compound; system; functional; remark; result
otherwise H-passivated Si(001)-2×1 surface with rebonded SB steps; "reaction GeH2(g) → GeH2* (addition to dangling bonds; the Ge atom bridges the two sites) at the two atoms of the upper terrace's last dimer (bare Si and bare Si), A = 4.73 nm² per surface cell"; HSE06-D3(BJ)//r2SCAN+rVV10; not checked against measurements; E_rxn (product vs. separated reactants) -3.16 eV
the reaction SiN(C(CH3)(NCH3))(CH3)* → Me-amd* + Si* on Si-terminated MnP-type RhSi(011) (axes b < a < c); Me-amd: N,N'-dimethylacetamidinate; r2SCAN+rVV10//rev-vdW-DF2; not checked against measurements; reaction energy at infinite separation of the adsorbed species 0.17 eV